formula & symmetry & case & lab value & method & remark & result \\
\hline
ScPdIn2 & C2/m & (110) surface, 4.5 Å film & - & HSE06 & - & calculated bandgap energy 0.00 eV \\
Nb$_{2}$Ni & No. 140 & (100) face, 12.3 Å film & - & HSEsol & doubtful: it includes the strain energy of another functional's geometry & γ$_{surf}$ 2.81 J m-2 \\
monoclinic Lu2O3 & C2/m & (100) surface, 17.9 Å film & Lu2O3 (Ia-3): electron affinity = 2 eV & r²SCAN+D3(BJ)-ATM & - & CBM depth below vacuum 1.58 eV \\
CdHg2Zn2S5 & R3m & (11-20) surface, 6.0 Å film & - & r2SCAN & - & CBM depth below vacuum 4.23 eV \\
Mn2RhGa & F-43m & Sn substituting for Ga, 1 in 8 & - & PBEsol & not the ground state; doubtful & average DOS within approximately ±0.4 eV of the Fermi level 1.140 states/eV per atom; net magnetic moment of the simulation cell (spin only) 50.22 μ_B \\
CaLaCuTe$_{3}$ & No. 11 & (010) face, 6.4 Å film & - & HSE06 & - & calculated min. direct gap 1.102 eV \\
ordered Sn$_{0.2}$Ge$_{0.8}$ & No. 8 & neutral point defect V$_\text{Ge}$ (site 8 of 8), 30-atom cell & - & r2SCAN & - & average nearest-neighbor outward relaxation at the defect site -0.346 angstrom; maximum host-atom displacement 0.477 angstrom \\
V & No. 229 & (001) face, 5.9 Å film & - & r²SCAN+rVV10 & doubtful & net magnetic moment μ 0.44 μ_B/atom \\
Au$_{5}$In & No. 10 & - & - & SevenNet-0 (machine-learned potential) & - & cell volume per atom 18.8 A^3/atom \\
Pt$_{8}$PdAl$_{2}$ & No. 12 & - & - & PET-OMat-S (machine-learned potential) & - & cell volume per atom 15.2 A^3/atom \\
Ca$_{6}$Zn$_{5}$Sn & No. 71 & (100) face, 7.7 Å film & - & LDA & - & γ$_{surf}$ 1.01 J m-2 \\
BaMnAs$_{2}$O$_{8}$ & No. 12 & - & - & r²SCAN+rVV10 & not the ground state; doubtful & direction-averaged hole mass m$_{h}$ (harmonic mean) 2.603 m₀ \\